Simulation summary

Q: What does DD-RSH-CAM give for Ti_{i} in rhombohedral Bi2Se3 (remark: this charge state isn't settled)?
A: The shortest Ti–Se separation, defect charge +3 is 2.63 Å and the shortest Ti–Se separation, defect charge +2 is 2.73 Å.